Simulation summary

We ran r2SCAN+rVV10 on the band of the rock of GeH3 bonded to Ge (2 modes per cell) at the reacting site after the step GeH4(g) → GeH3* + H* (at the two atoms of one dimer (bare Si and bare Ge)) on Si(001)-(2×1) slab with the remaining surface sites passivated by hydrogen (A$_{cell}$ = 2.4 nm²) (remark: not checked against measurements; the product may have lower forms) and found that its infrared intensity (per cell, field normal to the surface) is 1.2 km/mol.
We ran rev-vdW-DF2 on the band of the antisymmetric Si-O stretch of O bonded to two Si (mixed with the O-C stretch of CH3 bonded to O; one mode per cell) at the reacting site after the step O-H* + SiPh(OMe)3 → O-SiPh(OMe)2* + MeOH on amorphous SiO2 with 4.1 OH per nm² (1.5 nm² cell) (remark: not checked against measurements; one small patch, and a learned potential made the glass; the product may have lower forms) and found that its infrared intensity (per cell, field normal to the surface) is 230 km/mol.